Calculated properties

According to r²SCAN on r²SCAN+rVV10 geometries, a free-standing (111) slab of polar orthorhombic (Pca21) ZrO2 with 6 cation layers (polar axis c, with 1 × (OH⁻ added on the positive face and H⁺ added on the negative face), doped with 2 N for O and 1 O vacancy per 46 Å² cell, dopants in the outermost cation layer at the polarization's positive face) (remark: not checked against measurements; includes a lasting rearrangement of the host; sensitive to the arrangement of H) has a doping-induced change in the vacuum level difference (positive polar surface minus negative polar surface) of -0.23 eV.

At the LDA on r²SCAN+rVV10 geometries level, a (0001)-cut slab of B4 (wurtzite, P63mc) AlN with 7 cationic layers and vacuum on both sides (2×2 cell, with 3 × (OH⁻ added on the positive face and H⁺ added on the negative face), doped with 1 Lu for Al per 33 Å² cell, dopants in the middle layers) (remark: not checked against measurements; sensitive to the arrangement of H; its sign can depend on which middle layer the dopants took) shows a doping-induced change in the vacuum level difference (positive polar surface minus negative polar surface) of -0.13 eV.

According to LDA on r²SCAN+rVV10 geometries, a free-standing (001) film of 6 cation layers cut from polar orthorhombic (Pca21) ZrO2 (polar axis c, 1×2 cell, with 2 × (OH⁻ added on the positive face and H⁺ added on the negative face), doped with 1 Zn for Zr and 1 O vacancy per 53 Å² cell, dopants in the middle layers) (remark: not checked against measurements; the doped film is only metastable; includes a rearrangement of a face; sensitive to the arrangement of H; its sign can depend on which middle layer the dopants took) has a doping-induced change in the vacuum level difference (positive polar surface minus negative polar surface) of -1.45 eV.